Computed values

According to RPBE, W5 cluster adsorbed on clean TaC(100) (putative global minimum, unreacted with the surface) (remark: the same calculation in r2SCAN+rVV10 missed its lab check) has a cluster binding energy per atom vs. separated adatoms on the surface (positive = bound) of 2.05 eV, an energy required to detach a single atom from the cluster onto the bare surface as an isolated adatom of 2.39 eV, an E_form per atom (vs. bulk metal) of 1.73 eV, an E_bind per atom, free-atom reference (positive = stable) of 5.92 eV and an energy to split into supported clusters of 3 and 2 atoms of 3.52 eV.

According to r²SCAN+rVV10, graphene-supported Mg_4 cluster (putative global minimum, unreacted with the surface) (remark: this method missed its lab check; a larger cell may hold a lower, longer shape) has a cluster binding energy per atom vs. separated adatoms on the surface (positive = bound) of 0.40 eV, an energy required to detach a single atom from the cluster onto the bare surface as an isolated adatom of 1.00 eV, an E_form per atom (vs. bulk metal) of 1.28 eV, an E_bind per atom, free-atom reference (positive = stable) of 0.54 eV and an energy to split into supported clusters of 2 and 2 atoms of 1.41 eV.

According to rev-vdW-DF2, a 2-atom Mo cluster on bare MgO(100) (lowest form found, unreacted with the surface) (remark: the same calculation in r2SCAN+rVV10 missed its lab check) has a cluster binding energy per atom vs. separated adatoms on the surface (positive = bound) of 2.27 eV, an energy required to detach a single atom from the cluster onto the bare surface as an isolated adatom of 4.54 eV, an E_form per atom (vs. bulk metal) of 3.89 eV and an E_bind per atom, free-atom reference (positive = stable) of 2.87 eV.

According to rev-vdW-DF2, a 6-atom In cluster on bare α-Al2O3(0001) (lowest form found, unreacted with the surface) (remark: the same calculation in r2SCAN+rVV10 missed its lab check; the flat form isn't level) has a cluster binding energy per atom vs. separated adatoms on the surface (positive = bound) of 0.51 eV, an energy required to detach a single atom from the cluster onto the bare surface as an isolated adatom of 0.65 eV, an E_bind per atom, free-atom reference (positive = stable) of 2.10 eV, an energy to split into supported clusters of 4 and 2 atoms of 0.58 eV and an energy to split into supported clusters of 3 and 3 atoms of 1.51 eV.

At the r²SCAN+rVV10 level, a 3-atom Ta cluster on bare cubic TaN(100), distorted (lowest form found, unreacted with the surface) (remark: this method missed its lab check; rests on an intact structure that is metastable against reacting with the surface; the program warned about an electronic state; the slab's magnetism may be an artefact; a soft, vacancy-free slab, unlike the real crystal) shows a cluster binding energy per atom vs. separated adatoms on the surface (positive = bound) of 1.24 eV, an energy required to detach a single atom from the cluster onto the bare surface as an isolated adatom of 1.87 eV, an E_form per atom (vs. bulk metal) of 1.98 eV and an E_bind per atom, free-atom reference (positive = stable) of 6.33 eV.

According to r²SCAN+rVV10, Pd6 cluster adsorbed on clean TiN(100) (putative global minimum, unreacted with the surface) (remark: this method missed its lab check; a larger cell may hold a lower, longer shape; the program warned about an electronic state) has a cluster binding energy per atom vs. separated adatoms on the surface (positive = bound) of 0.75 eV and an energy required to detach a single atom from the cluster onto the bare surface as an isolated adatom of 0.73 eV.

According to rev-vdW-DF2, a 3-atom Ag cluster on a free monolayer of MoS2, with one top S in 16 missing (lowest form found, unreacted with the surface) (remark: the same calculation in r2SCAN+rVV10 missed its lab check; each separated part has a vacancy of its own) has a cluster binding energy per atom vs. separated adatoms on the surface (positive = bound) of -0.34 eV and an energy required to detach a single atom from the cluster onto the bare surface as an isolated adatom of 0.12 eV.

According to RPBE, cluster of 3 Sn atoms on Ti(0001) (putative global minimum, unreacted with the surface) (remark: the same calculation in r2SCAN+rVV10 missed its lab check; the slab's magnetism may be an artefact) has a cluster binding energy per atom vs. separated adatoms on the surface (positive = bound) of 0.02 eV, an energy required to detach a single atom from the cluster onto the bare surface as an isolated adatom of -0.01 eV and an E_bind per atom, free-atom reference (positive = stable) of 3.81 eV.

According to RPBE, a 2-atom Bi cluster on Cu(111) (lowest form found, unreacted with the surface) (remark: the same calculation in r2SCAN+rVV10 missed its lab check) has a cluster binding energy per atom vs. separated adatoms on the surface (positive = bound) of 0.13 eV, an energy required to detach a single atom from the cluster onto the bare surface as an isolated adatom of 0.26 eV and an E_bind per atom, free-atom reference (positive = stable) of 2.50 eV.

At the r²SCAN+rVV10 level, W_5/α-cristobalite SiO2(101), F coverage 4.9 per nm² (putative global minimum, unreacted with the surface) (remark: this method missed its lab check; rests on an intact structure that is metastable against reacting with the surface) shows a cluster binding energy per atom vs. separated adatoms on the surface (positive = bound) of 4.14 eV, an E_form per atom (vs. bulk metal) of 3.96 eV, an E_bind per atom, free-atom reference (positive = stable) of 4.40 eV and an energy to split into supported clusters of 3 and 2 atoms of 7.49 eV.

At the RPBE level, cluster of 4 Sb atoms on Ru(0001) (putative global minimum, unreacted with the surface) (remark: the same calculation in r2SCAN+rVV10 missed its lab check; a larger cell may hold a lower, longer shape) shows a cluster binding energy per atom vs. separated adatoms on the surface (positive = bound) of 0.01 eV, an energy required to detach a single atom from the cluster onto the bare surface as an isolated adatom of -0.08 eV, an E_bind per atom, free-atom reference (positive = stable) of 3.93 eV and an energy to split into supported clusters of 2 and 2 atoms of -0.07 eV.

According to PBEsol, Ag2 cluster adsorbed on clean GaAs(110) (putative global minimum, unreacted with the surface) (remark: the same calculation in r2SCAN+rVV10 missed its lab check) has a cluster binding energy per atom vs. separated adatoms on the surface (positive = bound) of 0.45 eV, an energy required to detach a single atom from the cluster onto the bare surface as an isolated adatom of 0.91 eV, an E_form per atom (vs. bulk metal) of 0.75 eV and an E_bind per atom, free-atom reference (positive = stable) of 2.34 eV.

According to r²SCAN+rVV10, a 2-atom Ni cluster adsorbed on Si(111) whose top Si atoms each carry one CH3 (putative global minimum, unreacted with the surface) (remark: this method missed its lab check; an atom lies within the surface; may include a change of the surface itself; includes the cost of raising sunken adatoms to the surface) has a cluster binding energy per atom vs. separated adatoms on the surface (positive = bound) of -0.74 eV and an energy required to detach a single atom from the cluster onto the bare surface as an isolated adatom of -1.49 eV.

At the r²SCAN+rVV10 level, a 2-atom Sb cluster on Mo(110) (lowest form found, unreacted with the surface) (remark: this method missed its lab check) shows a cluster binding energy per atom vs. separated adatoms on the surface (positive = bound) of -0.12 eV, an energy required to detach a single atom from the cluster onto the bare surface as an isolated adatom of -0.23 eV and an E_bind per atom, free-atom reference (positive = stable) of 4.75 eV.

At the HSE06+D3(BJ)//r²SCAN+rVV10 level, Zn2 cluster adsorbed on clean AlN(10-10) (putative global minimum, unreacted with the surface) (remark: the same calculation in r2SCAN+rVV10 missed its lab check) shows a cluster binding energy per atom vs. separated adatoms on the surface (positive = bound) of -0.03 eV, an energy required to detach a single atom from the cluster onto the bare surface as an isolated adatom of -0.07 eV and an E_bind per atom, free-atom reference (positive = stable) of 1.01 eV.

At the HSE06+D3(BJ)//r²SCAN+rVV10 level, a 6-atom W cluster on monolayer MoTe2 (lowest form found, unreacted with the surface) (remark: the same calculation in r2SCAN+rVV10 missed its lab check; an atom lies within the surface; includes the cost of raising sunken adatoms to the surface; rests on an intact structure that is metastable against reacting with the surface) shows a cluster binding energy per atom vs. separated adatoms on the surface (positive = bound) of -0.64 eV.